FeV3Zn2O8 (C2/m) / r²SCAN / maximum local spin moment 4.040 μB
ordered Zr0.5Ti0.5O2 (Pmmn) / r²SCAN / a-axis lattice constant 3.478 Å / unit-cell parameter b 3.513 Å / c 10.39 Å / D_calc 5.311 g/cm^3 / average nearest-neighbour interatomic distance 1.986 Å [experiment: Zr0.5Ti0.5O2 (orthorhombic, Pbcn): density 5.06 g/cm³]